When trigonal GePb2SiSn2 [P3m1, trigonal] is calculated with DFT-PBEsol, the formation enthalpy is 0.25 eV/atom.
We ran PET-OMat-S (machine-learned potential) on a sheet of NbSTe [R3m] (1 layer) (remark: doubtful: it includes the strain energy of another functional's geometry) and found that its formation enthalpy is -0.73 eV/atom.